Computed values

Q: What does DFT-r2SCAN give for Os2FeTi [Fm-3m, #225]?
A: The volume is 14.0 Å³ per atom.